Calculated properties

Rh2Sb2Sr3 (Pbcm) by r2SCAN+rVV10 -> formation energy -0.91 eV per atom
Ag3GeP7 (P21/m) by r2SCAN -> formation energy -0.06 eV per atom
Ga4La2O9 (Pbam) by r2SCAN -> shear modulus 54 GPa, Young's modulus 141 GPa
CdGd2Pd2 (P4/mbm) by r2SCAN -> density 9.49 g/cm³, energy above competing phases -18 meV/atom, cohesive energy 4.23 eV/atom, states at Fermi level 0.63 per eV per atom
hawleyite (CdS) by the study of doping limits (r2SCAN+rVV10, against HSE06's band edges) -> n-type doping limit below the conduction-band bottom -0.87 eV, p-type doping limit above the valence-band top -0.08 eV, lower doping limit -0.87 eV
LiNb8O10 (I41/amd) by r2SCAN -> magnetic moment 0.00 μB per atom
GaAsSe (Pbam) by r2SCAN+rVV10 -> magnetic moment 0.00 μB per atom
FeCo5 (Cmmm) by revTPSS -> magnetic moment 1.82 μB per atom
CsNaSn (P-3m1) by rev-vdW-DF2 -> barrier to sliding 0.25 meV/Å², barrier to sliding, at the harder gap if there are two 0.25 meV/Å²
HfSnO4 (I41/a) by r2SCAN+rVV10 -> volume 11.2 Å³ per atom
RuSn (P213) by r2SCAN -> density 10.65 g/cm³, energy above competing phases 89 meV/atom, cohesive energy 4.81 eV/atom
AlO8RbTi3 (100) surface (Cm) by r2SCAN -> surface energy 0.60 J/m²
MnPd2Sn (Fm-3m), point defect V_{Mn}⁰ by r2SCAN -> change of the net moment by a vacancy -4.5 μB
Mo2Ni3Si Laves phase (11-23) surface by r2SCAN -> surface energy 2.99 J/m²
Al11InO24Se2Sr8 (P-4) by HSE06 -> calculated band gap with spin-orbit coupling 3.81 eV, density 3.34 g/cm³, energy above competing phases 18 meV/atom
AlCsO2 (Fd-3m) by r2SCAN -> shear modulus 53 GPa, Young's modulus 135 GPa